First-principles data

With GGA-PBE, we obtain for Mg<sub>2</sub>Zn<sub>2</sub>S<sub>3</sub>Se (P1) (Cm order with 50% unlike pairs) (remark: doubtful: it relaxed to a cell whose proportions differ from the given one's by over 8%) an energy relative to the Cm ordering with 58% unlike pairs of -1.748 meV per atom. Calculations on InGaSb<sub>2</sub> (Cm) (Cm order with 54% unlike pairs) with HSEsol (remark: doubtful: it includes the strain energy of another functional's geometry) yield an energy relative to the Cm ordering with 58% unlike pairs of 6.178 meV per atom.